Calculated properties

At the HSE06 level, C14H19N3O3 (P-1) shows a calculated min. direct gap of 4.29 eV and a calculated electronic band gap E_g with SOC included of 4.26 eV.
At the r2SCAN level, ScNb3In2C2 (P3m1) shows an elastic stiffness C11 of 288 GPa, an elastic stiffness C12 of 74.4 GPa, an elastic stiffness C13 of 83.0 GPa, an elastic stiffness C33 of 269 GPa, an elastic stiffness C44 of 95.4 GPa and an elastic stiffness C14 of 1.6 GPa.